compound & symmetry & system & method & result \\
\hline
ZnBaCl$_4$ & Pbcn & - & r²SCAN+rVV10 & mean on site force constant (Ba) 71 N/m; mean on site force constant (Zn) 126 N/m; mean on site force constant (Cl) 68 N/m \\
SnZn$_2$S$_4$ & I-42m & electrons & HSE06 + SOC & Seebeck coefficient at 300 K (doping 1e+18 per cm³) -331 μV/K; Seebeck coefficient at 300 K (doping 1e+19 per cm³) -151 μV/K; Seebeck coefficient at 300 K (doping 1e+20 per cm³) -43 μV/K \\
AlInN$_2$ & Pmc2$_1$ & In 3d5/2 core level & DFT-HSE06 & binding energy from the valence band top 439.98 eV \\
MnGaAlO4 & Cmcm & at 300 K & r²SCAN+U & lattice thermal conductivity (a) 11 W/(m K); lattice thermal conductivity (b) 9.8 W/(m K); lattice thermal conductivity (c) 21 W/(m K) \\